1. tungstenite (tungsten disulfide) in P6₃/mmc, No. 194, Ba atom occupying a W lattice site, on 1 of 8 sublattice sites: r²SCAN+D3(BJ) substitution energy 6.64 eV
2. trigonal Mo₂PtC (molybdenum platinum carbide) in P3̄m1, No. 164, B atom occupying a C lattice site, on 1 of 9 sublattice sites: SevenNet-l3i5 (machine-learned potential) substitution energy -0.21 eV
3. monoclinic PtSTe in C2/m, No. 12, neutral Pt-on-S antisite, relative to the pure elements, supercell of 36 atoms: HSE06+D3(BJ) (remark: doubtful: it includes the strain energy of another functional's geometry) E_form 0.85 eV
4. monoclinic Nb₇S₁₂ (niobium sulfide) in C2/m, No. 12, ultrathin sheet, 1L: r²SCAN+D3(BJ) density of states N(E) averaged over approximately EF ± 0.2 eV 0.528 states/eV per atom
5. monoclinic Ag₂Au₂As₃PO₈ in Pm, No. 6: r²SCAN+D3(BJ) mean nearest-neighbour (NN) distance of phosphorus for a coordination number of 3 1.633 Å, mean nearest-neighbour (NN) distance of arsenic for a coordination number of 3 1.786 Å
6. hexagonal Sc₃Cu₃SiGe₂ in P6̄2m, No. 189, (101̄0) face, t_film = 5.6 Å: LDA density of states N(E) averaged over approximately EF ± 0.2 eV 0.478 states/eV per atom
7. TlCuMnSe2 in I-4m2, neutral Mn-on-Cu antisite, 25-atom cell, from the pure elements: r²SCAN+rVV10 (remark: not the ground state; doubtful: it includes the strain energy of another functional's geometry) E_form 0.11 eV
8. hexagonal Sc₆Sn₂Si (scandium tin silicide) in P6̄2m, No. 189, (101̄0) face, t_film = 19.9 Å: HSE06 calculated electronic band gap 0.00 eV